Computed values

We ran DFT (PBEsol) on ZnAgIn₂Al₆ [#38] and found that its energy of formation is 0.08 eV/atom.